Calculated properties

thermal ALD MoSi2 (substrate: hexagonal MoSi2(10-11), termination: Si, pulse order: MoF5, Si3H8) (doses: 10 Pa for 2 s then 100 Pa for 10 s, with 5 s purges) was studied in a mean-field microkinetic model on r2SCAN+rVV10//rev-vdW-DF2 (worse than guessing on published processes) (remark: this model missed its lab check; some by-products' volatility is assumed; saturation is unsure, as dense layers rebuild the surface; self-limited growth; the amount may depend on the film's assumed reach), where its net areal density of Mo atoms added per cycle at 300 °C equals 10 atoms/nm², its net areal density of Si atoms added per cycle at 300 °C equals 21 atoms/nm², its net areal density of Mo atoms added per cycle at 400 °C equals 13 atoms/nm² and its net areal density of Si atoms added per cycle at 400 °C equals 26 atoms/nm².

Within a mean-field microkinetic model on rev-vdW-DF2 (worse than guessing on published processes), thermal ALD of Mo on Mo(110) from Mo(C6H6)(CO)3, then CH3CH2I, then H2 (doses: 10 Pa for 2 s then 100 Pa for 10 s then 100 Pa for 10 s, with 5 s purges) (remark: this model missed its lab check; the model has no sink for the precursor's carbon, so any that stays limits growth; no growth of Mo, with solid MoC favoured; that may be false, as this functional puts deposition too far uphill; not yet steady) is found to have a net areal density of Mo atoms added per cycle at 300 °C of 0.041 atoms/nm².

thermal ALD of Mo5Si3 on Si-terminated Mo5Si3(110) from MoH2Cp2, then SiHCl3, then H2 (doses: 10 Pa for 2 s then 100 Pa for 10 s then 100 Pa for 10 s, with 5 s purges) was studied in a mean-field microkinetic model on rev-vdW-DF2 (worse than guessing on published processes) (remark: this model missed its lab check; the model has no sink for the precursor's carbon, so any that stays limits growth; some by-products' volatility is assumed; no growth of Mo5Si3; that may be false, as this functional puts deposition too far uphill), where its net areal density of Mo atoms added per cycle at 100 °C equals 0.00 atoms/nm², its net areal density of Si atoms added per cycle at 100 °C equals 0.00 atoms/nm², its net areal density of Mo atoms added per cycle at 200 °C equals 0.00 atoms/nm² and its net areal density of Si atoms added per cycle at 200 °C equals 0.00 atoms/nm².